Calculated properties

formula, case, functional, remark, result
the reaction AlH(N(CH3)2)2* → AlH(N(CH3)2)* + N(CH3)2* on Al/Ru-terminated RuAl(110), -, r2SCAN+rVV10//rev-vdW-DF2, the same calculation in rev-vdW-DF2 missed its lab check; the slab's lower magnetic state isn't used, "forward activation barrier from the adsorbed reactant 0.61 eV; Ea,app (from the gas-phase reactant) -3.31 eV"
dissociation of adsorbed SiH₃N(CH₃)₂ into adsorbed N(CH₃)₂ and SiH₃ on Si-terminated NiSi₂(111) with 8.7 preadsorbed Cl atoms per nm², 1.15 nm² cell, rev-vdW-DF2, this method missed its lab check on clean surfaces' barriers; the surface itself rearranges, "forward activation barrier from the adsorbed reactant 3.05 eV; Ea,app (from the gas-phase reactant) 2.66 eV"
the reaction Ir(acac)(CO)2* → Ir(CO)2* + acac* on Ir(211) precovered with 7.7 CO per nm², "1.82 nm² cell, acac: acetylacetonate", optB88-vdW//rev-vdW-DF2, the same calculation in rev-vdW-DF2 missed its lab check on clean surfaces' barriers; an adsorbed state may be short-lived; it may split as it lands, forward activation barrier from the adsorbed reactant 0.19 eV
dissociation of adsorbed (CH₃)₃CNH₂ into adsorbed CH₃C(CH₂)(CH₃)NH₂ and H on CH₂CHCHCH₂-precovered Mo(110) (1.8 CH₂CHCHCH₂ per nm²), 1.12 nm² cell, rev-vdW-DF2, this method missed its lab check on clean surfaces' barriers; the layer has a lower arrangement that the search missed, "forward activation barrier from the adsorbed reactant 0.61 eV; TS energy shift, covered minus clean surface, gas-referenced 0.16 eV"
Al(CH₃)₃Cl(ads) → Al(CH₃)₂Cl(ads) + CH₃(ads) on Ru(0001), -, optB88-vdW//rev-vdW-DF2, the same calculation in rev-vdW-DF2 missed its lab check; a bond is so stretched that an adsorbate may be little more than its pieces, forward activation barrier from the adsorbed reactant 0.13 eV
the reaction CH3COH* → CH3CO* + H* on Pt(111), -, optB88-vdW//rev-vdW-DF2, the same calculation in rev-vdW-DF2 missed its lab check, forward activation barrier from the adsorbed reactant 0.21 eV
dissociation of adsorbed H₂ into 2 adsorbed H on Al-terminated Al₃Ta(110) precovered with Ta at 15.8 atoms/nm², 1.4 nm² cell, optB88-vdW//rev-vdW-DF2, the same calculation in rev-vdW-DF2 missed its lab check on clean surfaces' barriers; an adsorbed state may be short-lived; it may split as it lands, forward activation barrier from the adsorbed reactant 0.04 eV
CH₃CH₂CH* → CH₃CH₂C* + H* on the Al-terminated Ni₂Al₃(10-11) surface, -, RPBE//rev-vdW-DF2, -, forward activation barrier from the adsorbed reactant 1.54 eV
reaction AlH(Me-amd)* → Al(Me-amd)* + H* on Al-terminated NiAl(100), "Me-amd: N,N'-dimethylacetamidinate", rev-vdW-DF2, this method missed its lab check, forward activation barrier from the adsorbed reactant 0.76 eV
reaction Hf(HCl)CpNCl2* → HfCpNCl2* + HCl* on Hf/N-terminated HfN(100), -, r2SCAN+rVV10//rev-vdW-DF2, "the same calculation in rev-vdW-DF2 missed its lab check; an adsorbate's ring lies on the surface, and has nearly left its metal; freeing the products takes more than this barrier; only an estimate, as no saddle converged; a reactant or product has no intact minimum", forward activation barrier from the adsorbed reactant 0.23 eV
reaction Mo((CH3)3CN)2(N(CH3)2)2* → Mo((CH3)3CN)(N(CH3)2)2* + (CH3)3CN* on Si-terminated tetragonal MoSi2(112) precovered with 3.6 I per nm², 1.65 nm² cell, r2SCAN+rVV10//rev-vdW-DF2, the same calculation in rev-vdW-DF2 missed its lab check on clean surfaces' barriers; the surface itself rearranges, "forward activation barrier from the adsorbed reactant 2.51 eV; Ea,app (from the gas-phase reactant) -0.60 eV"
O₂* → 2 O* on EtCp-precovered Rh(211) (1.7 EtCp/nm²), 1.78 nm² cell, RPBE//rev-vdW-DF2, it may split as it lands, forward activation barrier from the adsorbed reactant 0.17 eV